DFT results

Gd$_{2}$TiSnO$_{7}$ in Fd$\bar{3}$m, No. 227, randomly mixed alloy
functional: hybrid DFT (HSE06)
computed E$_{g}$: 4.78 eV

V$_{0.125}$Ga$_{0.875}$N in P6$_{3}$mc, No. 186, randomly mixed alloy
functional: hybrid DFT (HSE06)
computed E$_{g}$: 2.24 eV

Zn$_{0.125}$Mg$_{0.875}$SiP$_{2}$ in I$\bar{4}$2d, No. 122, randomly mixed alloy
functional: hybrid DFT (HSE06)
computed E$_{g}$: 2.00 eV

Mg$_{0.257}$Cd$_{0.743}$Te in F$\bar{4}$3m, No. 216, randomly mixed alloy
functional: hybrid DFT (HSE06)
computed E$_{g}$: 1.98 eV